compound; symmetry; theory; cell volume per atom [Å³ per atom]
Mo₂WSe₆; C2/m, #12; rev-vdW-DF2; 21